First-principles data

compound; system; functional; remark; result
As substituting for Si at the coincidence interface of B20 CoSi(001) with Ti-terminated TiN(111); one solute atom per 1.15 nm², matched at 6:15 surface cells, rotated by 0°, TiN strained by 1.5% and -2.4%; RPBE; "the same calculation in r2SCAN missed its lab check; an idealized interface, with no sites tried inside the TiN; the interface was relaxed in a higher electronic state; the conductor would break within itself first"; solute-induced change in the work of separation per solute atom in the Rice-Wang model, solute on the CoSi side after fracture (negative = embrittling) -0.76 eV
the gas-phase ion-pair formation e⁻ + CF2Cl2 → CF2Cl⁺ + Cl⁻ + e⁻; -; ωB97M-V//ωB97X-D3(BJ); not checked against measurements; thermochemical threshold at 0 K 8.31 eV
amorphous TiO2 with 4.1 OH per nm²; reaction MoF6 → MoF5* + F*, 1.46 nm² cell, gas at 10 Pa; transition-state theory on ωB97M-V//r²SCAN+rVV10; "r2SCAN+rVV10 missed its lab check on sticking probabilities; a lower path may exist; one patch of a glass that a learned potential made"; lg(k/s⁻¹) for the reaction starting from the adsorbed state, 250 °C 9.0
Si dangling bond (backed by three N) near the interface of SiO2 on Si3N4; 6.8 Å into the amorphous Si3N4 from interface 1, Fermi level at the VBM of amorphous Si3N4, against H2 molecules; HSE06; "one site in one model; a nearby site is lower; a lower state of another sort isn't counted; not checked against measurements"; formation energy in charge state 0, referenced to the H-passivated site 1.52 eV
the reaction Ru(PhEt)(chd)* + O* → Ru(PhEt)* + cyclo[CH(O)CH2CH2CHCHCH]* on Ru(0001) precovered with 7.5 O per nm²; 1.59 nm² cell, PhEt: ethylbenzene, chd: 1,3-cyclohexadiene; RPBE//rev-vdW-DF2; only an estimate, as no saddle converged; Ea relative to separately adsorbed reactants 1.56 eV
the gas-phase reaction SbF2 → SbF + F; -; PBE0-D3(BJ); -; "Sb-F internuclear distance to the outgoing ligand in the undissociated reactant 1.904 Å; total Wiberg-Mayer bond order to the dissociating ligand 0.69; inverse compliance constant of the breaking bond 382 N/m; atoms-in-molecules (AIM) charge on the leaving ligand in the reactant -0.71 e; bond snapping energy (electronic, unrelaxed fragments) 438 kJ mol⁻¹"
Ir(111)-(2×2) with 0.25 ML of O in fcc sites; Cl atom (bonded to Al, and to Ir of the surface) of intact adsorbed AlMe2Cl, coverage 0.98 per nm²; r²SCAN ΔSCF on r²SCAN+rVV10 geometries; "its lab check passed, but had no case like this; at best metastable, as a reacted form is lower"; binding energy Eb of the chlorine 2p3/2 level with respect to the Fermi energy after calibration to one experimental line 198.17 eV
AlH3(N(CH3)3)(ads) → AlH3(ads) + N(CH3)3(ads) on NiAl(110) (Al/Ni-terminated); -; harmonic transition-state theory on RPBE//rev-vdW-DF2; only an estimate, as no saddle converged; "log10(kf/s⁻¹) at 200 °C 8.3; log10(kf/s⁻¹) at 300 °C 9.4; log10(kf/s⁻¹) at 400 °C 10.2; base-10 logarithm of the per-site reverse rate constant in s⁻¹ at 300 °C and unit coverages 12.8; log10 of the fraction of gas-phase collisions with the surface that lead to reaction at 300 °C 0.0"
dissociative electron capture by gaseous WCl5(AsH3) to give WCl4(AsH3)⁻ and atomic chlorine; -; PBE0-D3(BJ)//ωB97X-D3(BJ); not checked against measurements; thermochemical threshold at 0 K 0.58 eV
Cl⁺ fragment ion production via e⁻ + HfOCl → HfO + Cl⁺ + 2e⁻ in the gas phase; -; B2GP-PLYP-D3(BJ)//ωB97X-D3(BJ); not checked against measurements; thermochemical threshold at 0 K 17.15 eV
H⁺ fragment ion production via e⁻ + ZrH2Cl2 → ZrHCl2 + H⁺ + 2e⁻ in the gas phase; -; CCSD(T)//ωB97X-D3(BJ); not checked against measurements; thermochemical threshold at 0 K 16.60 eV
F_i defect in amorphous In-Ga-Zn oxide, cation ratio In:Ga:Zn = 1:3:6; charge -1, as a fluoride ion, with F bonded to Zn at 2.06 Å, Zn at 2.09 Å, Zn at 2.23 Å; r²SCAN; a learned potential made the glass; "largest harmonic vibrational wavenumber with only the defect atoms free to move 359 cm^-1; Bader charge of that F -0.81 e"
amorphous HfOF2; reaction Hf* + 4 F* + 2 Al(CH3)3(g) → Hf vacancy + HfF2(CH3)2(g) + 2 AlF(CH3)2(g) at a top Hf atom (originally bonded to 6 F), 1.39 nm² cell; ωB97M-V//r²SCAN+rVV10; "r2SCAN+rVV10 missed its lab check on which materials etch; one site of one small amorphous model"; net reaction energy per atom removed 3.39 eV
low quartz (silicon dioxide); (Li_i + C_O) complex, charge 0, C1 symmetry, local vibrational mode: the highest of 2 found about its light atoms, in a phonon gap; r²SCAN; "its lab check passed, but had no case like this; further local modes may be missing"; "harmonic vibrational frequency 973 cm^-1; harmonic wavenumber ν̃ with the defect's carbon-12 atom replaced by carbon-13 944 cm^-1"
MoOBr(a) → MoBr(a) + O(a) on the Mo(321) facet; -; harmonic transition-state theory on r²SCAN+rVV10//rev-vdW-DF2; "the same calculation in rev-vdW-DF2 missed its lab check on barriers; the barrier may be far too high, as the path may not begin at the reactant's lowest pose"; "log10(kf/s⁻¹) at 200 °C 6.2; log10(kf/s⁻¹) at 300 °C 7.4; log10(kf/s⁻¹) at 400 °C 8.2; base-10 logarithm of the per-site reverse rate constant in s⁻¹ at 300 °C and unit coverages 5.7"
amorphous In-Ga-Zn oxide (In:Ga:Zn = 3:1:1); "O atom (bonded to 3 In; 3.81 Å from the defect) at an O vacancy (charge +2; the missing O was bonded to 4 In; nearest metals In at 2.3 Å, In at 2.4 Å, In at 2.5 Å, In at 2.6 Å and In at 3.6 Å)"; LAK on r²SCAN geometries; "such values missed their lab check; a learned potential made the glass"; oxygen-17 quadrupolar coupling C_Q -4.14 MHz